At the DD-PBE0 level, H interstitial in amorphous InGaZnO4 (cooling rate 3 K/ps) (168-atom supercell, sample 1, EF at the CBM, referenced to ½H2) (remark: a learned potential made the glass; not checked against measurements) shows a formation energy at the most stable site in charge state +1 of -0.69 eV and a defect formation energy at the lowest-energy site (q = -1, only the hydride counted for q = -1) of 0.51 eV.

At the HISS level, H_i in a-In-Ga-Zn-O (In:Ga:Zn = 1:1:2) (162-atom supercell, sample 7, EF at the CBM, referenced to ½H2) (remark: a learned potential made the glass; not checked against measurements; includes a lasting rearrangement of the glass) shows a formation energy of the charge -1 defect at its most stable site as an OH group with two electrons trapped alongside of -0.27 eV.